DFT results

| Compound | Symmetry | Theory | Result |
|---|---|---|---|
| ordered AlP0.5As0.375Sb0.125 | P3m1 | GFN1-xTB (tight binding) | atomic volume 22 Å³/atom |
| Ag2CaTe2 | P-3m1 | vdW-DF3-opt2 | minimum optical phonon frequency ω_min at the Γ point (imaginary modes negative) 46.61 cm-1 |